Simulation summary

gas-phase dissociative attachment (e + IrO2(OH)2 → OH⁻ + IrO2(OH)) by B2GP-PLYP-D3(BJ)//ωB97X-D3(BJ) (remark: not checked against measurements) -> thermodynamic threshold (T = 0 K) -0.38 eV
electron-attachment-induced fragmentation of vapor-phase RuH4 into RuH3⁻ and neutral H by r²SCAN-D4//ωB97X-D3(BJ) (remark: not checked against measurements; a ground state's spin is unsure) -> thermodynamic threshold (T = 0 K) 1.88 eV
reaction PI3(g) + e⁻ → PI2⁺(g) + I(g) + 2e⁻ by B2GP-PLYP-D3(BJ)//ωB97X-D3(BJ) (remark: not checked against measurements) -> thermodynamic threshold (T = 0 K) 9.91 eV
dissociative ionization of gaseous SiHFClI into SiHClI + F⁺ + 2 e⁻ by electron impact by r²SCAN-D4//ωB97X-D3(BJ) (remark: not checked against measurements) -> thermodynamic threshold (T = 0 K) 23.83 eV
the gas-phase dissociative ionization e⁻ + Si(nPr)Cl2 → Si(nPr)Cl⁺ + Cl + 2 e⁻ by B2GP-PLYP-D3(BJ)//ωB97X-D3(BJ) (remark: not checked against measurements) -> thermodynamic threshold (T = 0 K) 11.51 eV
gas-phase dissociative attachment (e + GeCl3(NSi2H6) → NSi2H6⁻ + GeCl3) by ωB97M-V//ωB97X-D3(BJ) (remark: not checked against measurements) -> thermodynamic threshold (T = 0 K) 0.84 eV
gas-phase dissociative ionization e⁻ + ScCl2(OEt) → ScCl(OEt)⁺ + Cl + 2 e⁻ by B2GP-PLYP-D3(BJ)//ωB97X-D3(BJ) (remark: not checked against measurements) -> thermodynamic threshold (T = 0 K) 11.55 eV
F⁻ + La channel in DEA to gaseous LaF by B2GP-PLYP-D3(BJ)//ωB97X-D3(BJ) (remark: not checked against measurements; includes a large, rough spin-orbit shift; spin-contaminated; an atom's spin-orbit lowering may be too small) -> thermodynamic threshold (T = 0 K) 3.26 eV
gas-phase ion-pair formation e⁻ + SnH3(NHMe) → SnH2(NHMe)⁺ + H⁻ + e⁻ by CCSD(T)//ωB97X-D3(BJ) (remark: not checked against measurements) -> thermodynamic threshold (T = 0 K) 9.05 eV
gas-phase dissociative electron attachment e⁻ + MnMe(CO)3 → MnMe(CO)2⁻ + CO by B2GP-PLYP-D3(BJ)//ωB97X-D3(BJ) (remark: not checked against measurements; the double hybrid and the other functionals disagree; a ground state's spin is unsure) -> thermodynamic threshold (T = 0 K) 0.76 eV
gas-phase dissociative electron attachment e⁻ + Si(CH2SiMe3)F3 → Si(CH2SiMe3)F2 + F⁻ by B2GP-PLYP-D3(BJ)//ωB97X-D3(BJ) (remark: not checked against measurements) -> thermodynamic threshold (T = 0 K) 3.62 eV
reaction SiH3(NH2)(g) + e⁻ → SiH3⁺(g) + NH2⁻(g) + e⁻ by ωB97M-V//ωB97X-D3(BJ) (remark: not checked against measurements) -> thermodynamic threshold (T = 0 K) 11.70 eV
gas-phase dissociative ionization e⁻ + Rh(NH2)(chd) → Rh(NH2) + chd⁺ + 2 e⁻, chd: 1,3-cyclohexadiene by PBE0-D3(BJ)//ωB97X-D3(BJ) (remark: not checked against measurements) -> thermodynamic threshold (T = 0 K) 10.76 eV
the gas-phase dissociative ionization e⁻ + Ta(tBu)F4 → Ta(tBu)F3⁺ (rearranged) + F + 2 e⁻ by r²SCAN-D4//ωB97X-D3(BJ) (remark: not checked against measurements) -> thermodynamic threshold (T = 0 K) 12.55 eV
loss of Cl⁻ from ZrHCl3 on gas-phase electron attachment to leave neutral ZrHCl2 by r²SCAN-D4//ωB97X-D3(BJ) (remark: not checked against measurements) -> thermodynamic threshold (T = 0 K) 1.57 eV
reaction RhO(OH)(g) + e⁻ → RhO⁺(g) + OH⁻(g) + e⁻ by ωB97M-V//ωB97X-D3(BJ) (remark: not checked against measurements) -> thermodynamic threshold (T = 0 K) 9.92 eV
the gas-phase dissociative electron attachment e⁻ + C2H5 → CH3⁻ + CH2, parent molecule: ethyl radical by PBE0-D3(BJ)//ωB97X-D3(BJ) (remark: not checked against measurements) -> thermodynamic threshold (T = 0 K) 4.33 eV
gas-phase dissociative ionization e⁻ + MoCpCl(CO) → MoCpCl⁺ + CO + 2 e⁻ by PBE0-D3(BJ)//ωB97X-D3(BJ) (remark: not checked against measurements) -> thermodynamic threshold (T = 0 K) 8.06 eV
the gas-phase dissociative ionization e⁻ + CF3NO → CF2NO + F⁺ + 2 e⁻, parent molecule: trifluoronitrosomethane by B2GP-PLYP-D3(BJ)//ωB97X-D3(BJ) (remark: this method's mean absolute error is over its lab check's limit) -> thermodynamic threshold (T = 0 K) 21.59 eV
the gas-phase dissociative ionization e⁻ + SnCl3(OCH2CF3) → SnCl2(OCH2CF3) + Cl⁺ + 2 e⁻ by r²SCAN-D4//ωB97X-D3(BJ) (remark: not checked against measurements) -> thermodynamic threshold (T = 0 K) 16.46 eV
gas-phase dissociative electron attachment e⁻ + Me2O → CH2OMe + H⁻, parent molecule: dimethyl ether by CCSD(T)//ωB97X-D3(BJ) (remark: not checked against measurements) -> thermodynamic threshold (T = 0 K) 3.36 eV
the gas-phase ion-pair formation e⁻ + AlCpCl2 → AlCl2⁻ + Cp⁺ + e⁻ by ωB97M-V//ωB97X-D3(BJ) (remark: not checked against measurements) -> thermodynamic threshold (T = 0 K) 9.41 eV
gas-phase dissociative ionization e⁻ + Zn(tBu)2 → Zn(tBu)⁺ + tBu + 2 e⁻ by ωB97M-V//ωB97X-D3(BJ) (remark: not checked against measurements) -> thermodynamic threshold (T = 0 K) 8.98 eV
dipolar dissociation (DD) channel e⁻ + SiClI2 → I⁻ + [SiClI]⁺ + e⁻ (gas phase) by r²SCAN-D4//ωB97X-D3(BJ) (remark: not checked against measurements) -> thermodynamic threshold (T = 0 K) 7.60 eV
gas-phase reaction e + AsO → As⁺ + O + 2e by r²SCAN-D4//ωB97X-D3(BJ) (remark: not checked against measurements; an atom's spin-orbit lowering may be too small) -> thermodynamic threshold (T = 0 K) 14.93 eV
the gas-phase ion-pair formation e⁻ + SiOCl → SiCl⁺ + O⁻ + e⁻ by CCSD(T)//ωB97X-D3(BJ) (remark: not checked against measurements) -> thermodynamic threshold (T = 0 K) 11.47 eV
gas-phase ion-pair formation e⁻ + SnH2(OH) → SnH2⁺ (as loosely held pieces) + OH⁻ + e⁻ by CCSD(T)//ωB97X-D3(BJ) (remark: not checked against measurements) -> thermodynamic threshold (T = 0 K) 8.70 eV
gas-phase dissociative electron attachment e⁻ + Co(CO)(NO)(CNMe) → Co(CO)(CNMe)⁻ + NO, CNMe: methyl isocyanide by r²SCAN-D4//ωB97X-D3(BJ) (remark: not checked against measurements; a ground state's spin is unsure) -> thermodynamic threshold (T = 0 K) 1.55 eV
gas-phase ion-pair formation e⁻ + SeMe(vinyl) → SeMe⁻ + C2H3⁺ + e⁻ by CCSD(T)//ωB97X-D3(BJ) (remark: not checked against measurements) -> thermodynamic threshold (T = 0 K) 10.01 eV
reaction InHI2(g) + e⁻ → InI2⁺(g) + H(g) + 2e⁻ by ωB97M-V//ωB97X-D3(BJ) (remark: not checked against measurements) -> thermodynamic threshold (T = 0 K) 10.12 eV
gas-phase ion-pair formation e⁻ + MoCpCl(CO)3 → MoCpCl(CO)2⁻ + CO⁺ + e⁻ by PBE0-D3(BJ)//ωB97X-D3(BJ) (remark: not checked against measurements) -> thermodynamic threshold (T = 0 K) 13.16 eV
the gas-phase ion-pair formation e⁻ + Ir(CO)(PMe3) → Ir(PMe3)⁻ + CO⁺ + e⁻ by r²SCAN-D4//ωB97X-D3(BJ) (remark: not checked against measurements; includes a large, rough spin-orbit shift; a ground state's spin is unsure) -> thermodynamic threshold (T = 0 K) 16.24 eV